Computed values

Formula & Symmetry & System & Method & Remark & Specific surface energy [J/m^2] \\
\hline
rhombohedral Ca$_{4}$RhAu$_{3}$ (10-10) surface & R-3m, rhombohedral & 7.2 Å slab & MACE-MPA-0 (machine-learned potential) & - & 0.66 \\
tetragonal Ta$_{8}$Mo (100) surface & I4/mmm, tetragonal & 14.7 Å slab & EAM (force field) & - & 2.45 \\
monoclinic SrBiBS$_{4}$ (110) surface & C2/m, monoclinic & 11.2 Å slab & DFT-HSE06 & doubtful: it includes the strain energy of another functional's geometry & 0.30 \\
tetragonal Ag$_{2}$HgI$_{4}$ (101) surface & I-42m, tetragonal & 5.7 Å slab & DFT-HSE06 & - & 0.06 \\
tetragonal Sc$_{5}$Rh$_{4}$Sn (110) surface & P4/mmm, tetragonal & 6.7 Å slab & DFT-PBEsol & - & 1.61 \\
Ni5Ge & C2/m & (100) surface, 11.0 Å film & DFT-HSE06 & doubtful: it includes the strain energy of another functional's geometry & 1.50 \\
tetragonal WTiO$_{4}$ (110) surface & I4$_{1}$md, tetragonal & 9.5 Å slab & DFT-r2SCAN & - & 1.00 \\
tetragonal NbPd$_{8}$ (100) surface & I4/mmm, tetragonal & 16.5 Å slab & rev-vdW-DF2 & doubtful: it includes the strain energy of another functional's geometry & 2.12 \\
tetragonal Co$_{5}$Si (101) surface & P4/mmm, tetragonal & 9.9 Å slab & DFT (LDA) & doubtful: it includes the strain energy of another functional's geometry & 3.04 \\
tetragonal YIr$_{2}$GaSi (100) surface & P4/nmm, tetragonal & 4.1 Å slab & r²SCAN+SOC & - & 1.71 \\
tetragonal Nb$_{4}$W$_{5}$ (100) surface & I4/mmm, tetragonal & 4.8 Å slab & DFT-HSE06 & doubtful: it includes the strain energy of another functional's geometry & 3.99 \\
Rh3Cu & I4/mmm & (100) surface, 5.6 Å film & optB88-vdW & doubtful: it includes the strain energy of another functional's geometry & 2.27 \\
orthorhombic Pt$_{2}$B (010) surface & Fddd, orthorhombic & 4.3 Å slab & DFT-r2SCAN & - & 1.65 \\
tetragonal La$_{2}$Hf$_{2}$O$_{5}$Se$_{2}$ (101) surface & I4/mmm, tetragonal & 12.0 Å slab & MACE-MPA-0 (machine-learned potential) & - & 0.89 \\
orthorhombic TiPt (010) surface & Pnma, orthorhombic & 8.9 Å slab & DFT-PBEsol & - & 2.25 \\
trigonal CaMn$_{2}$Sb$_{2}$ (11-20) surface & P-3m1, trigonal & 8.3 Å slab & SevenNet-l3i5 (machine-learned potential) & not the ground state & 0.51 \\
tetragonal TaRuCo$_{2}$ (100) surface & I4/mmm, tetragonal & 7.4 Å slab & DFT-r2SCAN & - & 3.15 \\
Ba2SrMg & P4/mmm & (110) surface, 15.3 Å film & DFT-HSE06 & doubtful: it includes the strain energy of another functional's geometry & 0.36 \\
hexagonal Mg$_{2}$NiSi (11-20) surface & P6$_{3}$/mmc, hexagonal & 6.1 Å slab & DFT-r2SCAN & - & 1.18 \\
orthorhombic Sr$_{2}$Si (110) surface & Pnma, orthorhombic & 8.6 Å slab & DFT (LDA) & doubtful: it includes the strain energy of another functional's geometry & 0.69 \\
CuSnBiSe3 & P21/m & (010) surface, 8.1 Å film & BEEF-vdW & doubtful: it includes the strain energy of another functional's geometry & 0.23 \\
Cd3Hg2SeTe4 & Imm2 & (100) surface, 6.8 Å film & DFT-r2SCAN & - & 0.25 \\
tetragonal WRhPt (100) surface & I4mm, tetragonal & 11.0 Å slab & PET-OMat-S (machine-learned potential) & - & 2.53 \\
simple cubic Po (311) surface & - & 6.0 Å slab & DFT (LDA) & doubtful: it includes the strain energy of another functional's geometry & 0.47 \\
Mg3LaY2Ir3 & Amm2 & (010) surface, 18.8 Å film & r²SCAN+SOC & doubtful: it includes the strain energy of another functional's geometry & 1.32 \\
monoclinic Ba$_{2}$Ir$_{3}$O$_{8}$ (110) surface & C2/m, monoclinic & 5.6 Å slab & DFT-r2SCAN & - & 0.74 \\
Fe4Pt5Ni4 & I4/m & (101) surface, 10.3 Å film & DFT-r2SCAN & - & 2.34 \\
NpSi & Cmcm & (001) surface, 6.8 Å film & DFT-r2SCAN & - & 1.45 \\
rhombohedral InGa$_{3}$PAs$_{3}$ (11-20) surface & R3m, rhombohedral & 10.1 Å slab & HSEsol+SOC & doubtful: it includes the strain energy of another functional's geometry & 0.68 \\
tetragonal SrLa$_{2}$ (110) surface & I4/mmm, tetragonal & 5.3 Å slab & MACE-MPA-0 (machine-learned potential) & - & 0.51 \\
trigonal CaAlSiH (11-20) surface & P3m1, trigonal & 10.3 Å slab & PET-MAD-S 1.6 (machine-learned potential) & - & 1.04 \\
orthorhombic YGe$_{3}$ (100) surface & Cmcm, orthorhombic & 4.0 Å slab & DFT-PBEsol & - & 1.09 \\